Calculated properties

Calculations on a neutral native Ti interstitial in calcium magnesium titanium oxide (CaMg2Ti2O7) (No. 44) (24-atom cell) with r²SCAN+rVV10 (remark: doubtful: the moment doesn't fit the electron count, so bands are partly filled on this k-mesh) yield a net spin moment of the cell of 3.035 μB and a largest spin moment on one atom of 0.694 μB.
With GGA-PBEsol, we obtain for a Nb atom occupying a Si lattice site (site 2 of 4) in SiO2 (silicon dioxide) (No. 1) (25% Nb) a net spin moment of the cell of 1 μB.